Calculated properties

Calculations on an O atom (neighbours Ga at 1.85 Å (which has 4 O), Ga at 1.96 Å (5 O), Zn at 2.03 Å (4 O)) in amorphous Ga-Zn oxide (Ga:Zn = 1:1) (defect-free, quenched sample 4, 1 eV broadening, energy scale calibrated to ZnO's measured peak) with r2SCAN with a full core hole (remark: such values missed their lab check; a learned potential made the glass) yield an oxygen K-edge photoabsorption onset (defined by σ reaching 0.25 Mb) of 532.52 eV, a center of mass of the O K-edge XAS spectrum between 528 and 548 eV of 538.31 eV, an energy of the 1st of 2 peaks in the oxygen K-edge X-ray absorption spectrum of 534.5 eV and an O K-edge photoabsorption peak location (no. 2 of 2) of 546.3 eV. Calculations on Zn substituting for Al near the a-Al2O3/a-InGaZnO4 interface (at a depth of 0.4 Å in amorphous Al2O3 from interface 2, 4-fold coordinated by O) with HSE06 (remark: one site in one model) yield a M_tot (spin) for charge state +1 of 0.00 μB, a d(Zn–O), shortest bond of the Zn atom, q = +1 of 1.829 Å and an IAO charge of the Zn atom, charge state +1 of 1.54 e. With harmonic transition-state theory on optB88-vdW//rev-vdW-DF2, we obtain for RhCl(CO)2* dissociation into RhCl(CO)* and CO* on Si-precovered Rh(211) (3.7 Si/nm²) (slab area 1.07 × 10⁻¹⁴ cm² per cell) (remark: the same calculation in rev-vdW-DF2 missed its lab check on clean surfaces' barriers; a bond is so stretched that an adsorbate may be little more than its pieces; a ligand is bound by another atom than usual; an adsorbed state may be short-lived; it may split as it lands; may be too fast, as any rise to the separated fragments isn't counted) a log₁₀ of the forward rate constant kf (s⁻¹) at 200 °C of 12.3, a log₁₀ of the forward rate constant kf (s⁻¹) at 300 °C of 12.3 and a log₁₀ of the forward rate constant kf (s⁻¹) at 400 °C of 12.4. Calculations on S diffusion in Ru (bulk) with RPBE (remark: the same calculation in r2SCAN missed its lab check) yield a total activation energy for diffusion of 2.76 eV. Calculations on the reaction MoO2(acac)2(g) + 4/3 BH3(g) → Mo(s) + 4/3 BH2OC(CH3)(CHC(CH3)(O))(g) + 10/3 CO(g) + 3 H2(g) (acac: acetylacetonate) with optB88-vdW//rev-vdW-DF2 (remark: this method missed its lab check, putting depositions too far uphill) yield a ZPE-uncorrected reaction energy (electronic energies only) of 3.77 eV, a Gibbs free energy of reaction at 200 °C and 1 bar partial pressure of each gas of -0.43 eV, a Gibbs free energy of reaction at 300 °C and 1 bar partial pressure of each gas of -1.17 eV and a Gibbs free energy of reaction at 400 °C and 1 bar partial pressure of each gas of -1.91 eV. With PBE0-D3(BJ) on r2SCAN+rVV10 geometries, we obtain for the reaction Nb-O + H2S → Nb-SH + H-O of one molecule with one Nb-O bond in Nb2O5 (amorphous) (at a typical Nb–O–Nb linkage of 166°, breaking bond 1.94 Å, target Nb bonded to 7 O, leaving O to 2 Nb) (remark: a learned potential made the glass; the attacked bond doesn't fully break) a calculated Γ-point band gap of the cell at the transition state of 3.96 eV and a calculated Γ-point electronic gap of the cell in the reaction's final state of 3.80 eV. Calculations on the etch step (*CH2)SiF2(CH3) + HF(g) + H2O(g) → *CH3 + H2O(g) + SiF3(CH3)(g) (HF breaking the last Si-C back bond, with H2O as the proton's relay) on α-cristobalite SiO2(101) with 4.9 ≡Si-OH per nm² (one OH per surface Si bearing it) (periodic surface cell, 1.63 nm² in area) with r2SCAN+rVV10 yield a change in zero-point energy from the adsorbed state to the transition state of -0.08 eV, a zero-point energy correction to the transition-state energy, relative to the separated reactants of 0.12 eV, a zero-point correction to the co-adsorption energy of both molecules before reaction of 0.19 eV and a zero-point energy correction to the reaction energy, from separated reactants to separated products of 0.08 eV. With RPBE//rev-vdW-DF2, we obtain for the reaction HN(CH3)2* → N(CH3)2* + H* on Al-terminated γ-TiAl(110) precovered with 8.8 C per nm² (slab area 1.37 × 10⁻¹⁴ cm² per cell) (remark: the layer has a lower arrangement that the search missed; the surface itself rearranges; counts from the reactant's rearranged layer; may include a further rebuilding of the surface; the layer is metastable) an ETS(covered) − ETS(clean), both relative to the gas phase of -1.19 eV. Calculations on the NbOI2-type TiOF2 monolayer (antipolar form, alternate rows of cells reversed, at the polar phase's lattice) with r2SCAN (remark: not checked against measurements; the polar form is unstable) yield a relative energy (polar phase set to zero) of -21.00 meV per 8-atom cell. Calculations on inward diffusion of O at the Si-terminated (021) face of the C49 phase of TiSi2 (axes a < c < b, the most weakly bound atom of an adsorbed layer of 4.9 O atoms/nm² (4 per cell), with the others left on the surface, from its most stable site on the surface to that up to 2.37 Å deep) with r2SCAN+rVV10 + harmonic transition-state theory on rescaled rev-vdW-DF2 geometries and vibrations (remark: not checked against measurements; the real surface would probably be partly covered by its own adatoms) yield a log10 k (k in s⁻¹) at 200 °C of -12.0, a log10 k (k in s⁻¹) at 300 °C of -7.6 and a log10 k (k in s⁻¹) at 400 °C of -4.5. Calculations on polar o-Hf0.5Zr0.5O2 co-doped on the cation sublattice with Sr (6.25%) and Nb (12.5%) (unstressed, one Hf13Zr13Nb4Sr2O64 SQS, +P to −P along the lowest unconstrained path located, 32 f.u. switched) with LDA (remark: not checked against measurements; its saddle is one of uniform reversal) yield a ferroelectric switching barrier of 24.3 meV per formula unit. Calculations on an O atom (bonded to H and C; donating 2 H bonds to O) of intact adsorbed acetylacetone (enol) on bare Cu2O(111) (coverage 0.81 per nm²) with r2SCAN ΔSCF on r2SCAN+rVV10 geometries (remark: not checked against measurements; another termination may be more stable; the surface is metastable, as it has a lower form; includes a rearrangement of the slab; less sure, as electrons probably drifted into a level that the hole pulls down) yield a core-level O 1s binding-energy shift relative to O bonded to H and C in gaseous Hacac of 0.01 eV and a final-state (screening) part of the O 1s shift (relative to O bonded to H and C in gaseous Hacac) of -1.57 eV. Calculations on magnesium-site boron (B_Mg) in Mg3CdTe4 in P-43m, #215 (alloy with ordered site occupancies, growth conditions best suited to forming the defect, μ_B − μ_B(elemental) = 0 eV, μ_Mg − μ_Mg(elemental) = -1.96 eV) with r2SCAN+rVV10 with HSE06 band edges (remark: not checked against measurements) yield an energy of formation for net charge +1 with the electron chemical potential at the VBM of 0.76 eV and an energy of formation for net charge -1 with the electron chemical potential at the VBM of 5.37 eV. With DD-PBE0 on HSE06 geometries, we obtain for titanium-site ruthenium (Ru_Ti) in rutile TiO2 (charge +3, spin 1/2, about Cs symmetry, nucleus: Ti with 6 O at 1.88 to 2.14 Å, 3.68 Å from the atom with the most spin, mean of 4 alike) (remark: not checked against measurements; the sign means little, as η is near 1) a nuclear quadrupole coupling constant CQ of ⁴⁷Ti of 24.1 MHz. Calculations on a surface Al atom (bonded to 5 O, and to O of the adsorbate; 0.2 Å below the adsorbate-free surface's top heavy atom; one of 2 alike) beside reacted acetic acid (split into C2H3O2 (on Al) and H (on O)) on bare α-Al2O3(1-102) (coverage 0.82 per nm²) with r2SCAN on r2SCAN+rVV10 geometries (remark: other products may be lower) yield an atoms-in-molecules (AIM) charge on Al in the ground state of 2.52 e, an atoms-in-molecules (AIM) charge on Al with the core vacancy present and its charge counted of 2.96 e and an initial-state ΔBE(Al 2p3/2) range across like atoms (max − min) of 0.25 eV. With rev-vdW-DF2 with HSE06 band edges, we obtain for boron-site calcium (Ca_B) in Al7BN8 in Cm, #8 (chemically ordered alloy, elemental reservoirs (Δμi = 0 for all species)) (remark: not converged with the cell's size; not checked against measurements) a formation energy with the Fermi level at midgap of -0.62 eV and a thermodynamically stable charge state at EF = E_VBM + Eg/2 of -1 e. With r2SCAN, we obtain for Al on the Ta site at the (11-21) twin boundary in WC-type TaN (substitutional at the most open Ta site, one solute per 0.66 nm²) (remark: not checked against measurements) an energy change on moving the solute from a substitutional site in bulk TaN to the segregation site of -1.43 eV. With PBEsol on r2SCAN geometries, we obtain for the recoil ejection of N from the surface of bare GaN(10-10) (kick along the outward normal to the N atom, which has 4 N-Ga bonds to the surface and lies 0.91 Å below the highest atom, 0.99 nm² cell at 0 K) (remark: not checked against measurements) an energy required to fully detach neutral N without re-optimisation of any atomic positions of 8.61 eV. Calculations on an O atom (neighbours Ga at 1.84 Å (which has 3 O), Ga at 1.86 Å (4 O), Zn at 2.05 Å (5 O); 2.75 Å from the defect) at an O vacancy holding one H (charge 0; as H on metal; the missing O was bonded to 2 Ga and 1 Zn; nearest metals Ga at 1.7 Å, Ga at 1.9 Å, Zn at 2.6 Å, Ga at 3.0 Å and Ga at 3.2 Å) in amorphous multicomponent oxide with In, Ga and Zn cations in a mole ratio of 1:2:1 with LAK on r2SCAN geometries (remark: not checked against measurements; a learned potential made the glass; it may ionize in a larger cell; this form is never the stable one in HSE06) yield a ¹⁷O Fermi contact term of -41.8 MHz, a ¹⁷O hyperfine principal value (smallest in magnitude) of -31.2 MHz, a principal ¹⁷O hyperfine coupling constant of intermediate magnitude of -31.7 MHz and a largest-magnitude principal value of the ¹⁷O hyperfine tensor of -62.5 MHz. Calculations on the aqueous cleavage of the Sc-O bond of Sc(OH)2(H2O)-OSi(OH)3 (a cluster model of a silicate of Sc) by acid hydrolysis with H3O⁺ (3 further explicit waters, etchant at 1 mol/L, hydrolysis) with LC-ωPBE-D3(BJ)/SMD//B3LYP-D4 (remark: this method missed its lab check; the metal has fewer neighbors than in many solids, so may react far more easily than its film; the metal may hold too few waters; ωB97M-V's barriers on metals are below measured ones; forms with a further bridge, which can be much lower, were left out) yield an effective activation Gibbs energy at 25 °C (maximum rise above the lowest preceding minimum, reactants included) of 53.9 kJ mol⁻¹ and a log10 of the per-bond transition state theory rate in s⁻¹ at 25 °C in 1 M etchant of 3.4. Calculations on the reaction SiH3CH3(g) → SiH3* + CH3* (dissociative adsorption) at the two atoms of one dimer (bare Ge and bare Ge) on otherwise Cl-covered Ge(001)-2×1 (2.56 nm² cell) with rev-vdW-DF2//r2SCAN+rVV10 (remark: not checked against measurements) yield a binding energy before reaction (negative if bound) of -0.82 eV and a ΔE_rxn from the separated reactants to the product of -1.40 eV. With harmonic transition-state theory on RPBE//rev-vdW-DF2, we obtain for the reaction PtO(MeCp)* → PtO* + (MeCp)* on Pt(111) (remark: an adsorbate's ring lies on the surface, and has nearly left its metal; the barrier may be far too high, as the path may not begin at the reactant's lowest pose) a log₁₀ of the forward rate constant kf (s⁻¹) at 200 °C of 8.8, a log₁₀ of the forward rate constant kf (s⁻¹) at 300 °C of 9.7 and a log₁₀ of the forward rate constant kf (s⁻¹) at 400 °C of 10.2. With transition-state theory on HSE06-D3(BJ) on r2SCAN+rVV10 geometries, we obtain for the system of one He atom and a single unsupported 1H-MoSe2 sheet without defects (remark: not checked against measurements; rough, by a factor of ten or more; no tunnelling) a log₁₀ of the per-pore translocation rate in s⁻¹ from gas at 25 °C and 1 bar of -71.4 and a log₁₀ of the per-pore translocation rate in s⁻¹ from gas at 400 °C and 1 bar of -27.9. Calculations on the transition state of the gas-phase oxidative addition Ru(acac)2(CO) + N2H4 → Ru(acac)2(NH2)2(CO) (singlet path, step 2 of 2; acac: acetylacetonate) with ωB97X-D3(BJ) (remark: spin-contaminated) yield an imaginary-mode wavenumber (magnitude) of 669 cm^-1, a Σq_Hirshfeld (atoms of reactant 1) of -0.11 e and an absolute value of the total spin population summed over the first reactant's atoms of 0.48.